Calculated properties

Crystal	Symmetry	Functional	Frequency of the strongest IR mode [cm⁻¹]	Intensity of the strongest infrared line [km/mol]	Total integrated IR intensity [km/mol]	Highest LO frequency of the IR-active modes [cm⁻¹]	measured
hexagonal cesium magnesium chloride	P6_3/mmc, no. 194	r2SCAN+rVV10 and r2SCAN	314	401	833	357	-
Bi2Sn3Te6	R-3m	r2SCAN+rVV10 and r2SCAN	38	7623	9446	141	-
tetragonal PbVO3	P4mm, no. 99	r2SCAN+U and HSE06	372	2264	5075	979	-
c-boron nitride	-	r2SCAN	1044	1884	1884	1302	zone-centre LO phonon 1305 cm⁻¹ (cubic, zinc blende, 298 K, Raman scattering)
hexagonal Nd3AgSiS7	P6_3, no. 173	r2SCAN	492	1015	5372	565	-
cubic perovskite CsHgF3	Pm-3m, no. 221	r2SCAN	353	633	1109	412	-
cubic LiInRh4O8	F-43m, no. 216	r2SCAN	510	4274	7266	630	-
Bi3ScMo2O12	C2/c	r2SCAN	718	3331	20322	919	-